Computed values

formula & case & theory & remark & reaction energy (from the separated reactants to the adsorbed products, with the surface annealed) [eV] \\
\hline
methylated amorphous SiO2 with 2.8 Si-CH3/nm² and 1.4 OH/nm² (model of SiOCH) & reaction GeH4 → GeH3* + H* (with the H going to the surface's O, opening one of the surface's Si-O bonds), 1.45 nm² periodic slab model & rev-vdW-DF2//r2SCAN+rVV10 & not checked against measurements; one patch of a glass that a learned potential made; the slab may have a lower form & 0.33 \\